DFT results

1. Hf3CN2 [I4/mmm]: PET-OMAD-S (machine-learned potential) second-order elastic constant C44 134.6 GPa, VRH Poisson's ratio 0.228, longitudinal sound speed in the polycrystalline material 5.894 km s⁻¹, S-wave velocity of the polycrystalline material 3.499 km s⁻¹, Debye characteristic temperature from elastic data 508.9 K
2. ordered Na₀.₅Li₀.₅NbO₃ [R3], neutral antisite Nb on the Li sublattice (NbLi), 40-atom cell, from the pure elements: GGA-PBE E_f 3.21 eV
3. GeSc₂SeTe₃ [Imm2]: PET-OMAD-S (machine-learned potential) volume 26.9 Å³/atom
4. SnZnTe₂ [R3m], two-dimensional crystal, 1 layer: rev-vdW-DF2 (remark: doubtful) CBM depth below vacuum 3.95 eV